Cd3TeSe2 in Cc, #9 / r²SCAN+rVV10 / density 5.68 g/cm³ / energy above competing phases 7 meV/atom / cohesive energy 2.63 eV/atom
Nb3Mo3AlSn(3-1-21) surface in R3, #146 / DFT-r2SCAN / surface energy 2.48 J/m2
CaAg2Bi2(010) surface in Cmcm, #63 / DFT-r2SCAN / adsorption energy of whole NH3 in r2SCAN -0.77 eV
BaAu2O4 in I4_1/a, #88 / the study of doping limits (r²SCAN, against HSE06's band edges) / n-type doping limit below the conduction-band bottom -0.36 eV
HgCdTeSe(102) surface in I2_12_12_1, #24 / r²SCAN+rVV10 / surface energy 0.34 J/m2
LiBiMgO4(101) surface in Imma, #74 / DFT-r2SCAN / surface energy 0.81 J/m2
ZnGaAsS in R3m, (11-20) surface / r²SCAN+rVV10 / semilocal electron affinity 3.82 eV / semilocal ionisation energy 5.33 eV
lutetium hafnate in C2/m, #12, aluminum interstitial / the study of a defect (r²SCAN, against HSE06's band edges) / defect's formation energy in mid-gap, under the growth that favours it -1.11 eV / interstitial's formation energy in mid-gap, from its element -1.50 eV